formula  symmetry  system  functional  calculated bandgap energy [eV]  measured
CoPt2Ni5  No. 139  uniaxially strained by +1.5% along [001], zero transverse strain  r²SCAN  0.00  -
Na6ZnSn2  No. 12  -  GGA-PBEsol  0.00  -
carbon diselenide (CSe2)  No. 136  under 3 GPa pressure  HISS  2.36  -
CuNiO2  No. 47  under uniaxial strain of +0.5% in the [010] direction  HSE06  0.00  CuNiO2 (phase not stated): band gap = 2.4 eV (sol-gel film on p-Si)